Simulation summary

Q: What does DFT (LDA) give for a sheet of ordered GaTe0.5Se0.5 in P3m1, #156 (3-layer) (remark: doubtful)?
A: The EA is 4.82 eV.